Simulation summary

Within RPBE//rev-vdW-DF2, the reaction Ru(Me-amd)2(CO)2* → Ru(Me-amd)(CO)2* + Me-amd* on Ru(0001) precovered with 10.1 H per nm² (1.59 nm² cell, Me-amd: N,N'-dimethylacetamidinate) (remark: the search may have missed a lower arrangement of the layer; DFT didn't follow the whole path; the reactant is unbound in this method, so this means little) is found to have an activation barrier from the adsorbed reactant of 0.17 eV. Within optB88-vdW//rev-vdW-DF2, the surface dissociation step H2(ad) → 2 H(ad) on molybdenum(110) with a pre-existing chlorine coverage of 8.9 atoms per nm² (1.12 nm² cell) (remark: the same calculation in rev-vdW-DF2 missed its lab check on clean surfaces' barriers) is found to have an activation barrier from the adsorbed reactant of 0.68 eV and an energy of the transition state relative to the gas-phase reactant of 0.61 eV.